Computed values

Within PET-MAD, by classical dynamics, orthorhombic BaMgH4 [Cmcm] (element: H, temperature: 600, vacancies: 2) (remark: the mean slope of a curved Arrhenius plot) is found to have an activation energy for H diffusion with 2% H vacancies from MD with a universal potential of 0.33 eV.